Relaxed structures from a DFT study of an O vacancy near the interface of Hf0.5Zr0.5O2/SiO2 on Si(001)

They can include metastable forms and reference structures, such as a clean host or a free molecule. Learned potentials proposed many of the starting structures, and made any amorphous part.

A periodic cell (H8Hf34O259Si244Zr32, charge +2), relaxed in HSE06:
577
Lattice="10.8885 10.8885 0 -10.8885 10.8885 0 1.0861 -0.355 38.0228" pbc="T T T"
O -8.033 13.605 0.131
O 2.858 13.605 0.145
O -2.562 8.099 0.197
O -2.56 18.989 0.203
Si -1.422 9.253 0.275
Si -6.856 14.726 0.29
Si 4.035 14.728 0.304
Si -1.42 20.144 0.281
Si 1.602 1.715 0.416
Si 2.008 7.042 0.396
Si -6.779 9.383 0.434
Si 4.105 9.376 0.432
Si 1.603 12.606 0.435
Si 2.015 17.937 0.392
Si -3.675 6.959 0.508
Si -3.674 17.85 0.515
Si -1.707 3.567 0.622
Si -3.378 12.675 0.586
Si 7.513 12.677 0.593
Si -1.707 14.454 0.625
Si 0.247 8.142 1.56
Si -8.055 10.937 1.628
Si 2.835 10.932 1.631
Si 0.25 19.03 1.561
Si 3.033 5.449 1.727
Si -5.248 8.185 1.748
Si -2.403 10.895 1.722
Si 8.485 10.896 1.727
Si -5.215 13.662 1.664
Si 5.676 13.661 1.672
Si 3.032 16.342 1.73
Si -2.569 5.378 1.813
Si 5.639 8.186 1.751
Si -2.569 16.266 1.816
Si 0.109 2.754 1.851
Si 0.107 13.646 1.861
Si -1.098 6.79 3.007
Si -9.357 9.534 3.008
Si 1.53 9.531 3.008
Si -6.616 12.265 2.986
Si 4.273 12.262 2.988
Si -1.096 17.679 3.009
Si 1.561 4.151 3.073
Si -6.541 6.799 3.132
Si 4.346 6.796 3.132
Si -3.853 9.565 3.053
Si 7.033 9.566 3.055
Si 1.561 15.044 3.076
Si -1.099 1.291 3.196
Si -3.961 4.105 3.166
Si -1.102 12.177 3.196
Si -3.964 14.991 3.164
Si -2.536 2.707 4.441
Si 0.217 5.486 4.446
Si -7.972 8.19 4.39
Si -2.481 8.164 4.377
Si 2.915 8.188 4.39
Si -5.255 10.914 4.388
Si 5.632 10.914 4.391
Si -7.958 13.627 4.384
Si -2.538 13.594 4.44
Si 2.93 13.627 4.383
Si 0.218 16.376 4.449
Si -2.481 19.052 4.377
Si -5.242 5.468 4.541
Si -10.629 10.838 4.502
Si 0.259 10.837 4.501
Si -5.242 16.355 4.542
Si -1.156 4.095 5.777
Si 4.251 4.085 5.808
Si -3.83 6.838 5.808
Si 1.569 6.848 5.785
Si 7.058 6.838 5.808
Si -6.601 9.546 5.764
Si -1.152 9.5 5.798
Si 4.285 9.546 5.765
Si -9.282 12.263 5.793
Si -3.906 12.253 5.783
Si 1.606 12.263 5.791
Si 6.981 12.255 5.784
Si -1.156 14.981 5.776
Si 4.252 14.973 5.804
Si 1.571 17.736 5.784
Si -1.152 20.389 5.799
Si 0.214 2.735 7.135
Si 2.911 5.479 7.14
Si -5.225 8.196 7.141
Si 5.662 8.197 7.14
Si -2.523 10.89 7.117
Si 8.363 10.892 7.116
Si -5.249 13.623 7.141
Si 0.215 13.621 7.135
Si 5.636 13.625 7.142
Si 2.913 16.365 7.138
Si -2.495 5.456 7.169
Si 0.207 8.165 7.168
Si -7.934 10.911 7.163
Si 2.952 10.913 7.163
Si -2.494 16.341 7.166
Si 0.208 19.052 7.166
Si -1.175 1.372 8.476
Si -3.892 4.091 8.498
Si 1.558 4.125 8.493
Si -6.593 6.817 8.491
Si -1.147 6.819 8.54
Si 4.293 6.822 8.492
Si -9.318 9.537 8.497
Si 1.568 9.542 8.501
Si -3.86 9.554 8.505
Si 7.024 9.558 8.503
Si -6.574 12.276 8.525
Si -1.171 12.257 8.476
Si 4.308 12.28 8.527
Si -3.889 14.978 8.498
Si 1.562 15.011 8.491
Si -1.144 17.703 8.537
Si 2.953 2.795 9.837
Si 0.169 10.883 9.836
Si 11.057 10.879 9.825
Si 2.948 13.684 9.848
Si -5.241 5.457 9.864
Si 0.208 5.456 9.887
Si 5.647 5.457 9.857
Si -7.936 8.19 9.856
Si -2.52 8.192 9.887
Si 2.95 8.198 9.859
Si 8.367 8.19 9.874
Si -5.191 10.923 9.87
Si 5.692 10.93 9.87
Si -2.538 13.605 9.853
Si 8.345 13.608 9.855
Si 0.213 16.34 9.885
Si 1.559 1.391 11.069
Si 1.551 12.286 11.091
Si -1.209 4.1 11.195
Si -3.902 6.829 11.221
Si 1.58 6.841 11.216
Si 6.984 6.833 11.212
Si -6.534 9.546 11.193
Si 4.347 9.561 11.197
Si -1.2 14.983 11.192
Si 1.585 17.722 11.216
Si 4.314 4.121 11.267
Si -1.183 9.559 11.275
Si 9.704 9.554 11.259
Si -3.858 12.259 11.286
Si 7.022 12.265 11.29
Si 4.314 15.009 11.276
Si 0.168 2.668 12.425
Si -7.923 10.985 12.395
Si 2.964 10.998 12.417
Si 0.162 13.563 12.458
Si -2.553 5.478 12.578
Si 2.961 5.536 12.597
Si -5.205 8.2 12.629
Si 0.221 8.194 12.584
Si 5.676 8.206 12.618
Si -5.211 13.632 12.649
Si -2.547 16.368 12.555
Si 2.965 16.424 12.608
Si 0.218 19.079 12.571
Si -2.555 10.877 12.712
Si 8.329 10.866 12.693
Si 5.677 13.64 12.667
Si 1.525 4.062 13.693
Si -9.224 9.619 13.741
Si 1.526 14.962 13.718
Si 1.66 9.63 13.759
Si -1.16 6.835 13.929
Si -6.609 12.217 13.915
Si 4.275 12.235 13.944
Si 9.781 12.229 13.923
Si -1.164 17.722 13.915
Si -6.635 6.947 14.044
Si 4.242 6.957 14.028
Si -1.12 12.244 13.971
Si -3.872 15.033 14.003
Si 7.011 15.032 14.038
Si -3.886 9.499 14.149
Si 6.997 9.499 14.139
Si 2.617 2.532 15.039
Si 0.043 5.196 15.057
Si 2.616 13.446 15.085
Si 0.041 16.106 15.074
Si 0.559 0.205 15.151
Si -2.159 2.985 15.193
Si -7.609 8.799 15.213
Si 3.284 8.809 15.223
Si -5.793 10.423 15.226
Si 5.101 10.428 15.23
Si 0.564 11.108 15.181
Si -2.175 13.916 15.223
Si -5.031 5.806 15.315
Si 5.85 5.793 15.261
Si 8.225 7.855 15.439
Si -2.644 7.873 15.464
O 1.562 1.414 15.591
O 1.565 12.319 15.622
O -1.045 4.102 15.677
O -1.051 15.022 15.702
O -3.818 6.791 15.789
O 7.048 6.778 15.776
H 0.832 5.82 16.143
H 0.811 16.735 16.172
O 3.039 3.34 16.387
O 3.011 14.269 16.437
O 8.195 13.106 16.542
O 5.082 5.382 16.643
O 0.342 10.3 16.598
H 5.39 10.842 16.634
H -5.517 10.854 16.627
O -2.746 13.233 16.598
O 0.325 21.175 16.567
O 2.523 8.704 16.711
O 5.105 16.354 16.727
O 2.501 19.574 16.692
O -1.971 18.997 16.925
O -1.965 8.149 16.953
Si 1.298 20.29 17.527
Si 1.318 9.413 17.553
Si 2.565 3.409 17.922
O 6.489 14.509 17.872
O -0.842 5.986 18.004
Si 7.866 13.677 18.012
Si 2.603 14.326 17.992
O 1.054 4.023 18.061
Si 5.249 4.75 18.096
Si -3.025 13.742 18.098
O -4.37 14.639 18.069
Si 5.324 15.595 18.119
O -0.84 16.866 18.087
Si -1.08 7.577 18.19
O 0.361 8.304 18.241
O 1.099 14.954 18.207
Si -1.1 18.464 18.182
O 0.338 19.192 18.23
O -1.671 3.555 18.512
O 2.637 1.939 18.564
O 3.793 4.236 18.608
Si -0.385 4.559 18.625
O 2.676 12.845 18.61
O -1.628 14.429 18.639
O -8.917 10.289 18.708
O 1.994 10.304 18.734
O 3.853 15.139 18.654
Si -0.351 15.469 18.744
O -3.452 12.513 19.036
O 7.45 12.521 19.042
O 5.694 5.817 19.247
O -4.933 5.619 19.305
Si -8.841 11.686 19.513
O -1.841 7.826 19.639
Si 2.086 11.695 19.553
O -1.908 18.76 19.597
O 0.54 1.284 19.9
O 0.585 12.194 19.947
O -4.237 10.176 20.021
O 6.574 10.212 19.977
O -0.152 4.791 20.208
Si -3.37 11.532 20.296
Si 7.505 11.525 20.288
O -0.185 15.726 20.348
O -1.775 11.243 20.485
O 9.091 11.173 20.463
Si -4.689 16.273 20.711
Si -4.518 5.261 20.824
O -3.258 15.521 20.794
O -7.97 11.547 20.869
O 2.962 11.547 20.906
Si -0.527 1.064 21.059
O -3.07 4.635 21.141
Si -0.498 11.992 21.092
Si -1.674 8.065 21.231
Si -1.772 18.951 21.191
Hf -4.901 8.849 21.296
Hf 5.89 8.957 21.294
O -5.662 15.19 21.438
O -4.554 6.734 21.521
O 6.283 6.799 21.498
O 5.266 15.121 21.462
O 3.171 5.84 21.732
O -0.542 9.05 21.661
O 7.072 12.129 21.712
O -3.816 12.191 21.701
Zr -1.543 15.347 21.651
O 3.211 16.702 21.73
O -0.588 19.827 21.697
Zr -1.148 4.531 21.81
O -0.87 2.451 21.902
O -6.76 8.299 21.902
O 4.098 8.315 21.927
O -0.847 13.398 21.918
O -3.041 8.615 22.032
O 7.773 8.694 22.002
O -1.743 17.501 22
O -1.532 6.659 22.089
O 2.847 3.217 22.224
Si 3.849 4.462 22.221
O 1.522 7.789 22.223
O 1.52 18.61 22.236
O 0.12 0.313 22.348
O 2.858 14.112 22.302
Si 3.901 15.338 22.254
Si 2.982 7.27 22.444
O 0.128 11.256 22.397
Si 3.007 18.145 22.412
O -5.436 10.284 22.628
O 5.289 10.397 22.631
Hf -7.759 11.982 22.768
Hf 3.249 11.958 22.808
O 0.402 4.822 23.185
Zr 0.676 9.309 23.195
Zr 0.672 20.184 23.167
Zr -3.287 6.706 23.334
Zr 7.499 6.888 23.343
O -8.303 10.027 23.302
O 2.593 10.049 23.395
Hf -4.291 11.76 23.579
Hf 6.557 11.805 23.603
O -6.002 12.817 23.621
O 1.582 1.856 23.736
O 4.916 12.901 23.685
O -4.401 5.106 23.848
O 1.666 12.686 23.801
O -1.564 15.595 23.765
Hf -0.46 1.611 23.949
O 3.905 4.661 23.871
O 3.907 15.585 23.897
O -4.142 16.015 23.902
O -2.018 4.926 23.964
Hf -0.397 12.499 23.997
O 8.393 12.942 24.043
O 3.326 7.269 24.103
O -5.001 7.673 24.106
O 5.828 7.67 24.118
O -2.437 12.864 24.056
O 3.35 18.191 24.08
Hf 1.859 3.862 24.215
Zr -6.445 9.256 24.167
Zr 4.407 9.283 24.236
Hf 2.093 14.6 24.385
O 0.578 7.876 24.74
O 0.513 18.797 24.744
Zr -0.454 6.064 24.779
O -2.169 7.471 24.843
O -0.238 10.697 24.816
O 10.618 10.697 24.772
O 6.316 10.157 24.898
Zr -0.559 16.994 24.873
O -2.22 18.312 24.881
O -4.648 10.199 24.974
Zr 7.543 14.579 25.028
O 1.38 16.423 25.039
Hf 5.08 16.885 25.049
Hf 5.076 5.917 25.062
Zr -3.321 14.466 25.091
O -7.169 11.21 25.155
O 0.136 3.096 25.295
O 3.826 11.233 25.26
O 0.246 14.01 25.321
O 1.401 5.505 25.491
O -4.286 12.621 25.562
O 6.619 12.559 25.656
Zr -6.339 13.076 25.779
O 2.74 3.037 25.921
O -5.251 14.923 25.905
O 5.641 14.972 25.923
O 2.826 13.905 26.024
Hf 2.148 18.257 25.973
Hf 2.157 7.326 26.063
O -7.194 8.761 26.091
O 3.721 8.753 26.12
Zr 4.715 13.102 26.13
O -4.182 6.267 26.394
O 6.688 6.302 26.432
O 3.655 16.881 26.498
O 3.791 6.037 26.551
O 8.671 9.703 26.598
O -2.244 9.757 26.616
O -1.088 6.004 26.655
O -1.061 16.878 26.7
Hf 10.554 10.481 26.82
Zr 6.86 10.615 26.806
O 1.5 0.797 26.921
O -2.875 3.733 26.95
Hf -2.571 7.563 26.855
Hf -0.334 10.45 26.86
Zr -4.058 10.602 26.854
O 1.268 20.025 26.924
Hf 8.274 7.604 26.954
O 1.278 9.118 26.958
Zr 3.054 10.431 27.026
Zr -7.855 10.469 27
O 1.512 11.667 26.953
O -2.848 14.654 26.957
O -0.912 1.497 27.109
O -0.907 12.384 27.128
Hf 0.944 2.733 27.207
Hf 0.948 13.571 27.297
O -6.137 11.759 27.397
O 4.874 11.51 27.514
O -4.35 8.757 27.625
O 6.564 8.787 27.683
Zr 6.505 15.713 27.905
Zr -4.378 15.816 27.96
O 1.807 17.755 28.017
O 1.926 6.873 28.108
O -0.934 7.898 28.142
O 5.076 14.084 28.137
O -3.581 12.03 28.234
O -0.963 18.767 28.194
O -0.475 3.926 28.263
O 7.398 11.925 28.271
O -0.466 14.814 28.292
O 2.283 3.74 28.384
O -5.936 14.504 28.441
O 2.323 14.642 28.388
Hf -1.996 13.391 28.484
Hf 8.901 13.39 28.471
Zr 3.24 16.445 28.537
Zr 3.351 5.466 28.567
O -2.882 6.118 28.59
O -2.858 17.044 28.63
Hf -0.942 5.848 28.847
O -5.73 6.283 28.855
O 5.217 6.367 28.929
O -0.252 10.334 28.941
O 10.617 10.332 28.912
Hf -0.922 16.733 28.921
O -8.129 9.673 28.964
O 2.808 9.664 28.993
Zr 0.826 8.493 29.073
Zr 0.793 19.418 29.06
Zr -5.259 12.772 29.259
O 0.925 1.857 29.428
Zr 5.717 12.565 29.354
O 0.951 12.758 29.428
Hf -5.107 8.247 29.454
Hf 5.775 8.296 29.516
O 7.293 14.312 29.482
O -3.567 14.356 29.477
O -5.458 10.383 29.658
O 5.469 10.435 29.86
O -7.118 12.359 29.942
O 3.765 12.347 29.958
O 0.206 6.908 30.196
O 0.261 17.788 30.205
Hf 2.37 2.93 30.286
O -1.597 12.769 30.349
Hf 2.408 13.827 30.302
O 2.931 5.059 30.441
O 9.278 12.763 30.351
O 2.959 15.943 30.428
O -3.518 8.146 30.465
O 7.382 8.145 30.49
Hf -7.231 10.326 30.581
Hf 3.615 10.335 30.649
Zr 0.019 11.362 30.681
Zr 10.895 11.369 30.668
O -1.332 4.657 30.814
O -1.318 15.566 30.83
O -6.461 8.417 30.944
O 4.415 8.437 31
O 0.899 9.344 30.978
O 0.857 20.237 30.968
O -5.035 13.403 31.312
O 5.851 13.386 31.342
Zr -2.961 14.134 31.51
Zr 7.932 14.131 31.506
O 1.991 0.836 31.654
O 1.064 3.672 31.715
O 1.985 11.727 31.688
O 1.077 14.571 31.71
Si -0.298 4.484 32.036
Si -3.164 8.385 32.024
Si 7.745 8.379 32.048
O 3.506 3.346 32.147
Si -0.281 15.378 32.052
O -3.8 4.938 32.168
O 3.513 14.236 32.159
O -3.793 15.826 32.179
O -1.701 7.834 32.267
Hf 0.289 7.842 32.251
O 2.427 18.084 32.34
O -1.681 18.7 32.27
Hf 0.306 18.738 32.259
O 2.413 7.187 32.358
O -3.402 9.939 32.369
O 7.525 9.933 32.39
O -1.003 10.993 32.361
O 9.91 11.018 32.382
Zr 2.523 5.158 32.57
Si -6.045 13.471 32.597
Si 4.844 13.466 32.623
Zr 2.545 16.059 32.572
O 0.356 5.792 32.701
O -7.643 9.822 32.734
O -3.08 12.577 32.689
O 7.813 12.575 32.697
O 0.374 16.685 32.715
O 3.218 9.822 32.788
O -4.368 7.59 32.864
O 6.542 7.589 32.886
O -6.594 11.976 32.94
Si -2.478 11.12 33.01
Si 8.433 11.129 33.025
O 4.277 11.979 32.977
O 4.756 16.832 33.043
O -1.108 3.579 33.144
O 4.763 5.948 33.06
Hf -6.798 7.94 33.052
Hf 4.071 7.929 33.078
Si -8.11 11.347 33.051
Si 2.763 11.349 33.097
O -1.095 14.468 33.15
Si -4.487 5.936 33.203
Si 6.407 5.939 33.215
O -5.444 14.184 33.927
O 5.441 14.19 33.948
O 0.299 8.706 34.021
O 0.306 19.605 34.026
O 1.956 0.762 34.368
O 1.932 11.657 34.402
O 2.454 5.214 34.511
O 2.469 16.111 34.509
O -3.681 5.826 34.606
O -2.64 10.945 34.624
O 8.259 10.95 34.638
O -3.675 16.705 34.617
Si -0.886 3.419 34.814
Si -0.883 14.31 34.822
O 3.42 7.619 34.917
O 3.438 18.516 34.892
O 0.638 2.855 35.139
O 0.641 13.759 35.157
O -1.619 7.447 35.327
O -2.08 13.371 35.31
O 8.804 13.379 35.317
O -1.607 18.333 35.332
O 3.498 2.517 35.391
O -1.239 4.892 35.359
O 3.496 13.408 35.411
O -1.237 15.78 35.37
Si 1.973 1.924 35.518
Si -0.133 8.132 35.463
Si 1.969 12.824 35.545
Si -5.768 13.67 35.465
Si 5.12 13.671 35.484
Si 2.468 17.363 35.542
Si -0.124 19.025 35.467
Si -2.383 6.042 35.577
Si 2.449 6.461 35.551
O -4.676 12.452 35.596
O 6.212 12.452 35.607
Si -2.378 16.932 35.585
Si -3.067 12.122 35.651
Si 7.822 12.126 35.66
O 0.94 6.975 35.806
O 0.959 17.875 35.8
O -0.074 9.212 36.695
O -5.447 14.678 36.701
O 5.443 14.68 36.716
O -0.07 20.101 36.701
O 1.89 1.237 36.976
O 2.87 5.898 37.006
O 1.883 12.135 37
O 2.89 16.8 36.997
O -3 5.979 37.07
O -2.718 11.685 37.148
O -2.997 16.872 37.077
H -5.052 9.601 37.242
H 5.83 9.593 37.239
O 8.17 11.687 37.157
H -0.16 3.625 37.303
H -0.157 14.516 37.309
O -6.78 7.9 37.977
O 4.106 7.89 37.977
